B1 cesium chloride, (1 1 0) surface plane, 12.2-Å-thick slab; PBEsol+D3(BJ); ionization potential 5.37 eV [lab value: CsCl (Pm-3m): ionisation energy = 7.71 eV (photoelectric threshold)]
Al4P3Sb [R3m], (11-20) surface, 6.0 Å film; r2SCAN meta-GGA; ionization potential 5.26 eV
zirconium germanate (ZrGeO<sub>4</sub>) [I4<sub>1</sub>/a, No. 88], (0 0 1) surface plane, 5.3-Å-thick slab; r2SCAN meta-GGA; ionization potential 7.71 eV
GaAlO<sub>3</sub> [R-3, No. 148], (10-11) surface plane, 8.1-Å-thick slab; optB88-vdW; ionization potential 7.44 eV